Calculated properties

YPdTe(331) surface (F-43m); r²SCAN+rVV10; specific surface energy: 0.67 J m⁻²
CaScPd2(110) surface (Fm-3m); PBE; specific surface energy: 0.78 J m⁻²